First-principles data

Compound & Symmetry & Theory & Result \\
\hline
Ti3SnN2 & P63/mmc & DFT (r2SCAN) & Ti 3d contribution to N(E_F) in states per eV per Ti atom 0.96; Sn 5s contribution to N(E_F) in states per eV per Sn atom 0.053; Sn 5p contribution to N(E_F) in states per eV per Sn atom 0.18; N 2p contribution to N(E_F) in states per eV per N atom 0.17 \\
K3CrPu3S8 & R-3m & r2SCAN+rVV10 & Cr 3d contribution to N(E_F) in states per eV per Cr atom 0.011; Pu 6d contribution to N(E_F) in states per eV per Pu atom 0.031; Pu 5f contribution to N(E_F) in states per eV per Pu atom 2.43; S 3p contribution to N(E_F) in states per eV per S atom 0.025 \\
NiInTaSe3 & P21/m & DFT (r2SCAN) & Ni 3d contribution to N(E_F) in states per eV per Ni atom 0.18; In 5s contribution to N(E_F) in states per eV per In atom 0.007; In 5p contribution to N(E_F) in states per eV per In atom 0.057; Ta 5d contribution to N(E_F) in states per eV per Ta atom 0.23; Se 4p contribution to N(E_F) in states per eV per Se atom 0.048 \\
CaPt4Si2 & P42/mnm & DFT (r2SCAN) & Ca 3d contribution to N(E_F) in states per eV per Ca atom 0.27; Pt 5d contribution to N(E_F) in states per eV per Pt atom 0.34; Si 3p contribution to N(E_F) in states per eV per Si atom 0.43 \\
ScHf4TaGe4 & P4/m & DFT (r2SCAN) & Sc 3d contribution to N(E_F) in states per eV per Sc atom 1.22; Hf 5d contribution to N(E_F) in states per eV per Hf atom 0.74; Ta 5d contribution to N(E_F) in states per eV per Ta atom 0.85; Ge 4s contribution to N(E_F) in states per eV per Ge atom 0.007; Ge 4p contribution to N(E_F) in states per eV per Ge atom 0.11 \\
ScTiRu2 & P4/mmm & DFT (r2SCAN) & Sc 3d contribution to N(E_F) in states per eV per Sc atom 0.30; Ti 3d contribution to N(E_F) in states per eV per Ti atom 0.39; Ru 4d contribution to N(E_F) in states per eV per Ru atom 0.27 \\
RhZn3 & I4/mmm & DFT (r2SCAN) & Rh 4d contribution to N(E_F) in states per eV per Rh atom 0.39; Zn 3d contribution to N(E_F) in states per eV per Zn atom 0.008 \\
SrCaRhSi & R3m & r2SCAN+rVV10 & Sr 4d contribution to N(E_F) in states per eV per Sr atom 0.65; Ca 3d contribution to N(E_F) in states per eV per Ca atom 0.43; Rh 4d contribution to N(E_F) in states per eV per Rh atom 0.65; Si 3p contribution to N(E_F) in states per eV per Si atom 0.95 \\
Y11Cu4Zn9 & Cmmm & DFT (r2SCAN) & Y 4d contribution to N(E_F) in states per eV per Y atom 0.99; Cu 3d contribution to N(E_F) in states per eV per Cu atom 0.068; Zn 3d contribution to N(E_F) in states per eV per Zn atom 0.012 \\
Li4NiCuGa2 & P-4m2 & DFT (r2SCAN) & Ni 3d contribution to N(E_F) in states per eV per Ni atom 0.69; Cu 3d contribution to N(E_F) in states per eV per Cu atom 0.11; Ga 4s contribution to N(E_F) in states per eV per Ga atom 0.053; Ga 4p contribution to N(E_F) in states per eV per Ga atom 0.72 \\
CuTa2Se5 & Cmcm & r2SCAN+rVV10 & Cu 3d contribution to N(E_F) in states per eV per Cu atom 0.12; Ta 5d contribution to N(E_F) in states per eV per Ta atom 1.20; Se 4p contribution to N(E_F) in states per eV per Se atom 0.21 \\
Ca5Ga5Sn & P-6m2 & DFT (r2SCAN) & Ca 3d contribution to N(E_F) in states per eV per Ca atom 0.28; Ga 4s contribution to N(E_F) in states per eV per Ga atom 0.028; Ga 4p contribution to N(E_F) in states per eV per Ga atom 0.32; Sn 5s contribution to N(E_F) in states per eV per Sn atom 0.014; Sn 5p contribution to N(E_F) in states per eV per Sn atom 0.41 \\
LaSc2 & P-3m1 & DFT (r2SCAN) & La 5d contribution to N(E_F) in states per eV per La atom 0.93; La 4f contribution to N(E_F) in states per eV per La atom 0.11; Sc 3d contribution to N(E_F) in states per eV per Sc atom 0.74 \\
PtGeSb & P21/c & DFT (r2SCAN) & Pt 5d contribution to N(E_F) in states per eV per Pt atom 0.010; Ge 4s contribution to N(E_F) in states per eV per Ge atom 0.004; Ge 4p contribution to N(E_F) in states per eV per Ge atom 0.017; Sb 5s contribution to N(E_F) in states per eV per Sb atom 0.004; Sb 5p contribution to N(E_F) in states per eV per Sb atom 0.019 \\
ordered Mg0.5Zn1.5Cu & P63/mmc & DFT (r2SCAN) & Cu 3d contribution to N(E_F) in states per eV per Cu atom 0.054; Zn 3d contribution to N(E_F) in states per eV per Zn atom 0.006 \\
HfZr2Ni3PdAs4 & Pm & DFT (r2SCAN) & Hf 5d contribution to N(E_F) in states per eV per Hf atom 0.16; Zr 4d contribution to N(E_F) in states per eV per Zr atom 0.18; Ni 3d contribution to N(E_F) in states per eV per Ni atom 0.14; Pd 4d contribution to N(E_F) in states per eV per Pd atom 0.063; As 4s contribution to N(E_F) in states per eV per As atom 0.004; As 4p contribution to N(E_F) in states per eV per As atom 0.057 \\